Cs2AgHgCl6 (I4/mmm, no. 139) by r²SCAN+rVV10 shifted to the HSE06 gap → long-wavelength limit of the optical refractive index n∞ 2.85, ε_inf 8.10, real part of the complex refractive index at 589 nm 2.25, static electronic birefringence 0.750, double refraction for 589 nm light 0.352, absorption threshold for vertical transitions at α = 1 μm⁻¹ 1.00 eV
C14H14N4O4Zn (Cc, no. 9) by r²SCAN+rVV10 shifted to the HSE06 gap → long-wavelength limit of the optical refractive index n∞ 1.71, ε_inf 2.91, real part of the complex refractive index at 589 nm 1.75, static electronic birefringence 0.107, double refraction for 589 nm light 0.121, Abbe number 24
Rb2WF8 (Imm2, no. 44) by r²SCAN shifted to the HSE06 gap → long-wavelength limit of the optical refractive index n∞ 1.53, ε_inf 2.34, real part of the complex refractive index at 589 nm 1.54, static electronic birefringence 0.034, double refraction for 589 nm light 0.035, Abbe number 59
HgC12N6H8Cl2 (P-1, no. 2) by r²SCAN+rVV10 shifted to the HSE06 gap → long-wavelength limit of the optical refractive index n∞ 1.91, ε_inf 3.64, real part of the complex refractive index at 589 nm 2.00, static electronic birefringence 0.461, double refraction for 589 nm light 0.539, absorption threshold for vertical transitions at α = 1 μm⁻¹ 2.59 eV
RbK2CdBr5 (I4/mcm, no. 140) by r²SCAN+rVV10 shifted to the HSE06 gap → long-wavelength limit of the optical refractive index n∞ 1.74, ε_inf 3.03, real part of the complex refractive index at 589 nm 1.78, static electronic birefringence 0.022, double refraction for 589 nm light 0.025, Abbe number 30
Rb3Dy3HfSe8 (R-3m, no. 166) by r²SCAN+rVV10 shifted to the HSE06 gap → long-wavelength limit of the optical refractive index n∞ 2.33, ε_inf 5.41, real part of the complex refractive index at 589 nm 2.52, static electronic birefringence 0.169, double refraction for 589 nm light 0.258, absorption threshold for vertical transitions at α = 1 μm⁻¹ 2.70 eV
In5S4 (Pa-3, no. 205) by r²SCAN+rVV10 shifted to the HSE06 gap → long-wavelength limit of the optical refractive index n∞ 4.05, ε_inf 16.4, real part of the complex refractive index at 589 nm 2.81, absorption threshold for vertical transitions at α = 1 μm⁻¹ 0.67 eV, computed optical absorption onset relative to Eg 0.07 eV, absorption threshold for vertical transitions at α = 10 μm⁻¹ 0.73 eV
LaBiTe (Pnma, no. 62) by r²SCAN shifted to the HSE06 gap + SOC → long-wavelength limit of the optical refractive index n∞ 4.24, ε_inf 17.9, real part of the complex refractive index at 589 nm 4.06, static electronic birefringence 0.963, double refraction for 589 nm light 1.007, absorption threshold for vertical transitions at α = 1 μm⁻¹ 0.69 eV